First-principles data

Q: What does HSE06 ΔSCF give for an O atom (bonded to 2 Si at 1.63 to 1.64 Å with an angle of 125°; 2.5 Å from the defect's centre; 1.1 Å into the amorphous SiO2 from the interface) at interstitial H (charge +1; 1.4 Å into the Si0.75Ge0.25 from the interface) in a stack of SiO2/Si0.75Ge0.25(110) stack with the Si0.75Ge0.25 coherently strained to silicon (remark: atoms' shifts narrowly missed their lab check; one small model of the interface)?
A: The O 1s core-level shift with respect to the mean binding energy in the interior of a-SiO2 without the defect is -0.30 eV.

Q: What does PBEsol give for Ga migration by the vacancy mechanism in zinc-blende AlAs in F-43m (path: the lowest for long-range travel, on Al's site, paired with a vacancy of Al, charge -3) (remark: a rival form or path lies close; not checked against measurements)?
A: The ΔP_min, lowest principal value of the transition-state elastic dipole tensor less the orientational average of the ground-state one (P > 0 for expansion) is -2.7 eV, the middle eigenvalue of ΔP = P_saddle − ⟨P_ground state⟩, with ⟨ ⟩ the average over orientations (positive for lattice expansion) is -0.9 eV and the highest principal value of the activation elastic dipole tensor (saddle point minus orientation-averaged ground state, positive for expansion) is 3.9 eV.

Q: What does PBEsol give for the band of the antisymmetric deformation of CH3 bonded to Si (6 modes per cell) at the reacting site after the step Hf-O-H* + SiMe3(NMe2) → Hf-O-SiMe3* + HNMe2 (earlier: HfCl4 binds at O-H and loses Cl as HCl, then H2O replaces the grafted group's Cl with OH, releasing HCl (three times)) on α-cristobalite SiO2(101) with 4.9 single silanols per nm² (1.6 nm² cell) (remark: not checked against measurements; another conformer than in r2SCAN+rVV10; a dipole slope is far from the other methods'; the product may have lower forms)?
A: The IR intensity per cell with the field normal to the surface is 5.0 km/mol.

Task: estimate the HSE06 (relaxed in HSE06) result for F_O in amorphous In-Ga-Zn-O (In:Ga:Zn = 1:2:1) (at the oxygen site whose three bonds to gallium measured 1.88, 1.93 and 1.98 Å before defect formation) (remark: a learned potential made the glass; not checked against measurements; one site in one model).
Answer: Fermi level, counted upwards from the conduction band minimum, at which the ion takes two electrons and parts into a neutral O vacancy and a distant ion (charge +1) 0.82 eV

Task: estimate the LAK on r2SCAN geometries result for an O atom (bonded to 1 In, 1 Ga and 1 Zn; 2.72 Å from the defect) at an O vacancy with one H 2.1 Å away (charge -1; as H on metal; the missing O was bonded to 3 In; the metals nearest to the vacant site are In at 1.8 Å, In at 2.1 Å, In at 2.5 Å, In at 3.7 Å and In at 3.7 Å) in amorphous oxide with a metal composition of In:Ga:Zn = 3:1:2 (remark: such values missed their lab check; a learned potential made the glass; the structure isn't a minimum in HSE06; it may ionize in a larger cell; metals trap two of the electrons, and in HSE06 such forms are almost never as stable as charge +1).
Answer: ¹⁷O quadrupole coupling C_Q (eQV_zz/h) -4.75 MHz

Task: estimate the ωB97M-V/SMD//B3LYP-D4 result for the aqueous cleavage of the In-N bond of In(OH)2(H2O)-NHIn(OH)2(H2O) (a cluster model of InN) by HF2⁻ (3 further explicit waters, etchant at 1 mol/L, an alternative to the lowest path found, a path on which the metal first binds the new group) (remark: this method missed its lab check; the metal has fewer neighbors than in many solids, so may react far more easily than its film; the metal may hold too few waters; ωB97M-V's barriers on metals are below measured ones; forms with a further bridge, which can be much lower, were left out).
Answer: Gibbs free energy barrier at 25 °C (largest rise from the reactants or any preceding minimum) 65.2 kJ mol⁻¹

Q: What does r2SCAN+rVV10 give for tetragonal (P42/nmc) Hf0.25Zr0.75O2 with Al on 12.5% of the cation sites and compensating vacancies on 3.12% of the O sites (stress-free, one quasi-random Zr21Hf7Al4O62 cell) (remark: not checked against measurements; the tetragonal cell is distorted, and is tetragonal only on average)?
A: The K_VRH is 207 GPa and the Hill shear modulus, GH is 87 GPa.

Q: What does r²SCAN give for an O atom (of a hydroxyl; neighbours In at 2.19 Å (which has 6 O), In at 2.20 Å (6 O), In at 2.32 Å (5 O); H at 1.005 Å; 1.01 Å from the defect) at interstitial H (charge +1; as a hydroxyl; nearest metals Ga at 2.6 Å, Zn at 2.6 Å, In at 2.7 Å, In at 2.7 Å and In at 2.7 Å) in amorphous oxide with a metal composition of In:Ga:Zn = 2:3:1 (remark: not checked against measurements; a learned potential made the glass; the structure isn't a minimum in HSE06; includes a lasting rearrangement of the glass; without the cell's charged background, about 0.2 eV higher per unit of positive charge; with the core hole its sign may differ)?
A: The O 1s binding energy shift in the initial-state approximation, relative to the O mean in the pristine film is 0.43 eV and the O 1s binding energy shift in the initial-state approximation, relative to the same atom without the defect is 0.27 eV.

Task: estimate the LAK on r2SCAN geometries result for an O atom (bonded to 2 Ga and 1 Zn; 3.67 Å from the defect) at an O vacancy holding two H (charge +2; as one H on metal and a hydroxyl; the missing O was bonded to 2 Ga and 1 Zn; nearest metals Ga at 1.8 Å, Ga at 1.9 Å, Zn at 3.2 Å, Ga at 3.4 Å and Ga at 3.5 Å) in amorphous Ga-Zn-O with Ga:Zn = 2:1 (remark: such values missed their lab check; a learned potential made the glass).
Answer: ¹⁷O quadrupole coupling C_Q (eQV_zz/h) 4.85 MHz

Task: estimate the r2SCAN+rVV10 result for the reaction H2O(g) → OH* + H* (dissociative adsorption) at two top atoms that face each other across a trough (bare Si and bare Si) on otherwise H-saturated Si(110) (1.25 nm² surface cell).
Answer: change in zero-point energy on adsorption, before reaction 0.03 eV and change in the product's energy relative to the separated reactants on including ZPE 0.01 eV

Q: What does r2SCAN+rVV10 give for the reaction AlMe2* → AlMe* + Me* (further dissociation; following AlMe3 → AlMe2* + Me*; the grafted Al is bonded to three N and one Si of the surface) on bare β-Si3N4(0001) (1.50 nm² cell) (remark: not checked against measurements; a ligand had already left the adsorbed group, unlike in the equation; a lower path may exist; the starting fragment isn't quite the equation's)?
A: The energy barrier is 1.19 eV and the Ea (reverse) is 0.88 eV.

Task: estimate the HSE06 on r2SCAN geometries result for a Ga atom (bonded to 5 O at 1.87 to 2.02 Å) in amorphous Ga2O3 (defect-free, quenched sample 7) (remark: such values missed their lab check; a learned potential made the glass).
Answer: ⁷¹Ga quadrupole coupling C_Q (eQV_zz/h) -11.6 MHz

Task: estimate the r²SCAN result for a complex of a substitutional Mn impurity at the Ga site and a substitutional P impurity at the N site (MnGa–PN) in α-gallium mononitride (charge +1, Cs but nearly C3v symmetry, atom: the defect's P, with 1 Mn and 3 Ga as neighbours).
Answer: Einstein frequency along the stiffest axis (all other atoms fixed) 411 cm^-1, middle principal Einstein frequency of the atom with the rest of the lattice held fixed 397 cm^-1 and ν̃_E (softest axis, all other atoms fixed) 396 cm^-1

Task: estimate the r2SCAN ΔSCF on r2SCAN+rVV10 geometries result for a Cl atom (bonded to Ti, and to Hf of the surface) of intact adsorbed TiCl4 on HfO2 (amorphous, 6.7 surface F per nm²) (coverage = 0.84/nm2) (remark: its lab check passed, but had no case like this; one small patch, and a learned potential made the glass; the surface is metastable, as it has a lower form; a bond of the surface opens).
Answer: EB(Cl 2p3/2) (adsorbate-free surface E_vac = 0, calibrated to one experimental line) 204.31 eV

Task: estimate the harmonic transition-state theory on optB88-vdW//rev-vdW-DF2 result for the reaction Co(iPr-amd)2* + O* → Co(iPr-amd)* + CH3CH(CH3)NC(CH3)(O)NCH(CH3)CH3* on Co(0001) (iPr-amd: N,N'-diisopropylacetamidinate) (remark: the same calculation in rev-vdW-DF2 missed its lab check on barriers; close to its periodic image, so may depend on the cell's size; the barrier may be too low, as DFT didn't follow the whole path; the barrier may be far too high, as the path may not begin at the reactant's lowest pose; only an estimate, as no saddle converged).
Answer: log10 k_fwd (s⁻¹ per site, unit coverages) at 200 °C -17.8, log10 k_fwd (s⁻¹ per site, unit coverages) at 300 °C -13.1, log10 k_fwd (s⁻¹ per site, unit coverages) at 400 °C -9.9 and log10 of the reverse rate constant in s⁻¹ at 300 °C, per site at unit coverages -3.0

Q: What does B3LYP-D4/C-PCM with no outer waters give for the [Ru(C2H3O2)3(H2O)3] species in an aqueous medium (octahedral, doublet, ligand bound by 3 carboxyl O; ligand, in any protonation state: acetate)?
A: The largest harmonic wavenumber is 3759 cm^-1.

Q: What does HSE06 on r2SCAN geometries give for a Zn atom (bonded to 4 O; 3.59 Å from the defect) at an O vacancy (charge +2; the missing O was bonded to 2 Ga and 1 Zn; nearest metals Ga at 1.8 Å, Zn at 2.5 Å, Ga at 2.6 Å, Ga at 2.7 Å and Ga at 3.4 Å) in amorphous Ga-Zn-O with Ga:Zn = 1:1 (remark: such values missed their lab check; a learned potential made the glass; includes a lasting rearrangement of the glass)?
A: The C_Q (e²qQ/h) of ⁶⁷Zn is 32.4 MHz.

Task: estimate the r²SCAN result for an O atom (bonded to 1 Ga and 3 Zn at 1.83 to 2.39 Å) in amorphous oxide with a metal composition of In:Ga:Zn = 1:1:4 (melt-quench model no. 5, without defects) (remark: such values missed their lab check; a learned potential made the glass; the sign means little, as η is near 1).
Answer: ¹⁷O quadrupole coupling C_Q (eQV_zz/h) -3.57 MHz and electric field gradient asymmetry parameter 0.90

Task: estimate the PBEsol ΔSCF on r2SCAN+rVV10 geometries result for a surface Al atom (bonded to F and 4 O, and to As of the adsorbate; 1.8 Å below the adsorbate-free surface's top heavy atom) beside intact adsorbed AsH3 on amorphous Al2O3 with 7.2 F per nm² (coverage 0.90 per nm²) (remark: its lab check passed, but had no case like this; one small patch, and a learned potential made the glass; the surface is metastable, as it has a lower form).
Answer: EB(Al 2p3/2) − EB(substrate Al 2p3/2) 0.49 eV

Task: estimate the r2SCAN+rVV10 result for the reaction Al-O + HBr → Al-Br + H-O of one molecule with one Al-O bond in non-crystalline Al3O3N (one 1.95 Å bond picked for low TS energy and forming Al–O–Al angles of 109° and 138°, with 4 O and 1 N on the attacked Al and 3 Al on the leaving O) (remark: this method missed its lab check on reaction energies; a learned potential made the glass; other bonds change too; the search is unsure in glasses with a metal; the molecule falls apart with no barrier).
Answer: ΔEr with respect to the isolated gas molecule and the empty glass host (exothermic if < 0) 1.27 eV

Task: estimate the HSE06//r2SCAN+rVV10 result for the reaction HCl(g) → HCl(surface, split or whole) on 4H-SiC(000-1), with one H on each top C atom, after adsorbing 1.0 HCl per nm² (0.98 nm² cell) (remark: r2SCAN+rVV10 missed its lab check on metals; a rebuilt layer, which a real surface needn't reach; on the hexagonally stacked one of this polytype's two terraces).
Answer: coverage-averaged reaction energy, 0 → this coverage -0.26 eV

Task: estimate the r2SCAN ΔSCF on r2SCAN+rVV10 geometries result for a surface Zr atom (bonded to 6 O, and to F of the adsorbate; 0.9 Å below the adsorbate-free surface's top heavy atom; one of 2 alike) beside intact adsorbed octafluorocyclobutane on bare m-ZrO2(-111) surface (coverage = 0.75/nm2) (remark: its lab check passed, but had no case like this; its calibration, in a metal, may not carry over; less sure for a transition metal in a compound).
Answer: EB(Zr 3d5/2) (adsorbate-free surface E_vac = 0, calibrated to one experimental line) 186.69 eV

Task: estimate the G₀W₀@r2SCAN + r2SCAN+rVV10 relaxation energies result for Ta on Al's site in Al4Sb3As in P-43m (an ordered alloy) (remark: spin-orbit coupling matters here, and is left out; less sure for a partly filled d or f shell; a charge may not be stable; not converged with the cell's size; not checked against measurements).
Answer: (+2/+1) charge transition level above the VBM 0.31 eV

Q: What does r2SCAN+rVV10 give for N on Te's site in rhombohedral Bi2Te3 in R-3m (on the 6c site with 3 Bi + 2 Te neighbours at a mean 3.36 Å)?
A: The Bader charge on N for defect charge state q = -1 is -1.33 e.